## low-density amorphous InGaZnO4 (5.24 g/cm³), O atom (bonded to 2 In, 1 Ga and 1 Zn; 2.74 Å from the defect) at an O vacancy (charge 0; the missing O was bonded to 2 In and 2 Zn; nearest metals In at 1.8 Å, In at 2.2 Å, Zn at 2.5 Å and Zn at 2.6 Å)
HSE06 on r²SCAN geometries results
remark: such values missed their lab check; a learned potential made the glass
quadrupole coupling C_Q of ¹⁷O: 3.45 MHz